Calculated properties

C17H23Cl2N3O2Zn [P1] / r2SCAN+rVV10 / elastic stiffness constant C45 0.7 GPa / elastic stiffness constant C46 -3.5 GPa / elastic stiffness constant C56 0.9 GPa
PtIrGe2 [Pmn21] / r²SCAN / imaginary part of the dielectric constant due to interband transitions at 3 eV 17 / imaginary part of the dielectric constant due to interband transitions at 5 eV 13